DFT results

Formula, Symmetry, Functional, Remark, Highest zone-center phonon frequency [cm-1]
InAl2P2As, P63mc, PET-OMat-S (machine-learned potential), without LO-TO splitting, 427
YClBr2, C2/m, PET-OMat-S+D3(BJ) (machine-learned potential), without LO-TO splitting, 256
CaMgSb, I4/mmm, PET-OMat-S (machine-learned potential), without LO-TO splitting, 233
CaCuBi, F-43m, PET-MAD-S 1.6 (machine-learned potential), without LO-TO splitting, 184